Within ωB97M-V//r²SCAN+rVV10, the etch step *Hf + *NH2 + HF(g) + NH3(g) → *Hf-F + NH3(g) + NH3(g) (HF turning NH2 into NH3, with NH3 as the proton's relay) on aminated m-HfO2(001) (3.8 bridging NH2/nm², 3.8 bridging OH/nm²) (1.06 nm² cell) (remark: not checked against measurements; a better way to the gas may need less; a lower path may exist; the surface is metastable, as it has a lower form) is found to have an overall activation energy with desorption included, taken as the largest climb from any state to a later one of 1.70 eV.
The reaction Mo(CO)6 → Mo(CO)5* + CO* at a full inhibitor layer of butanethiol (bound by BuSH → C4H9S* + ½ H2; 5.9 per nm²), less one molecule per cell, on bare Mo(110) (1.54 nm² cell) was studied in r²SCAN+rVV10 (remark: not checked against measurements; a higher saddle may lie on the way; from a constrained structure, not a true saddle; the inhibitors move aside, over an unknown barrier), where its TS energy relative to separated reactants equals -1.60 eV and its inhibitor-induced shift in transition-state energy (inhibited minus uninhibited surface, each at its best site) equals 3.71 eV.
Within PBEsol on rescaled r²SCAN geometries, a freestanding 0.65-nm-thick (0001)-oriented thin film of Os (P63/mmc) (3 atomic layers) (remark: this method missed its lab check on elements' work functions) is found to have a work function Φ of 5.33 eV.
Within a mean-field microkinetic model on optB88-vdW//rev-vdW-DF2 (worse than guessing on published processes), thermal ALD of CoAl on Al/Co-terminated CoAl(110) from CoCp(CO)2, then Al(CH3)2Cl, then H2 (doses: 10 Pa for 2 s then 100 Pa for 10 s then 100 Pa for 10 s, with 5 s purges) (remark: this model missed its lab check; the model has no sink for the precursor's carbon, so any that stays limits growth; self-limited growth, with solid C favoured; the cycles swing, perhaps falsely, and their mean is taken) is found to have a net growth per cycle (GPC) of Al at 400 °C of 1.0 atoms/nm² and a net growth per cycle (GPC) of Co at 400 °C of 0.94 atoms/nm².
A full inhibitor layer of benzotriazole (bound by benzotriazole → C6H5N3*) on bare Ru(0001) (1.57 nm² cell, 1.9 molecules per nm²) was studied in RPBE//r²SCAN+rVV10 (remark: r2SCAN+rVV10 missed its lab check on layers' densities and losses), where its reaction energy per molecule, averaged over the layer equals -1.05 eV and its reaction energy for returning the most weakly bound molecule to the layer equals -0.46 eV.
the gas-phase dissociation SO(OH)2⁻ (in loosely held pieces) → SO2(OH)⁻ + H (parent molecule: sulfurous acid) was studied in ωB97M-V//ωB97X-D3(BJ) (remark: not checked against measurements), where its fragmentation energy at 0 K equals 2.39 eV.
Within r²SCAN+rVV10//rev-vdW-DF2, AlCl3 (C2/m) (remark: not checked against measurements) is found to have an E_form of -1.86 eV per atom. Experiment gives AlCl3 (C2/m) a formation enthalpy of -696.22 kJ/mol (298 K).
Within PBEsol on rescaled r²SCAN geometries, a freestanding 0.37-nm-thick (101)-oriented thin film of Mo2N (I41/amd) (6 atomic layers, both faces Mo-terminated and cut 0.94 Å above the next Mo/N layer, 300 K, current along [010]) (remark: not checked against measurements) is found to have a ballistic conductance per unit width at E − EF = -0.2 eV of 4.30 G₀/nm, a ballistic conductance per unit width at E − EF = -0.1 eV of 3.75 G₀/nm, a ballistic conductance per unit width at E − EF = +0.1 eV of 2.59 G₀/nm and a ballistic conductance per unit width at E − EF = +0.2 eV of 2.52 G₀/nm.
Within scalar-relativistic r²SCAN, a free pair of neutral oxygen and nickel atoms (lowest electronic state found, relative to the separate atoms) (remark: not checked against measurements) is found to have an interatomic potential energy U(r) at r = 0.125 Å of 10764.5 eV, an interatomic potential energy U(r) at r = 0.15 Å of 7771.6 eV, an interatomic potential energy U(r) at r = 0.2 Å of 4398.8 eV, an interatomic potential energy U(r) at r = 0.25 Å of 2723.2 eV, an interatomic potential energy U(r) at r = 0.3 Å of 1813.0 eV and an interatomic potential energy U(r) at r = 0.35 Å of 1264.6 eV.
The reaction [C5H7O2]* + Mo(NtBu)2(NMe2)2 → NMe2* + [C5H7O2]Mo(NtBu)2(NMe2)* (Mo(NtBu)2(NMe2)2 = bis(tert-butylimido)bis(dimethylamido)molybdenum) at a full inhibitor layer of acetylacetone (enol) (bound by Hacac → C5H7O2* + ½ H2; 2.7 per nm²), less one molecule per cell, on pristine W(110) (1.48 nm² cell) was studied in r²SCAN+rVV10 (remark: not checked against measurements), where its reaction energy before product desorption, relative to the separated reactants equals -0.66 eV.
A Co_{Ga} center in wurtzite GaN (P63mc) (net spin 5 μB at charge +1 and 4 μB at charge 0) was studied in HISS (remark: such values missed their lab check), where its vertical photoluminescence energy for electron capture at charge +1 equals 3.58 eV and its vertical photoionisation energy for hole release from charge state +1 equals 0.48 eV.
The band of the twist of NH2 bonded to Hf and Si (mixed with the rock of NH2 bonded to Hf and Si; 2 modes per cell) at the reacting site after the step N-H* + Hf(OMe)4 → N-Hf(OMe)3* + MeOH on β-Si3N4(0001) with 6.0 NH2 and 6.0 NH per nm² (1.5 nm² cell) was studied in r²SCAN+rVV10 (remark: such values missed their lab check in r2SCAN+rVV10; the product may have lower forms), where its mean harmonic wavenumber weighted by IR intensity equals 948 1/cm and its harmonic wavenumber with deuterium substituted for hydrogen equals 738 1/cm.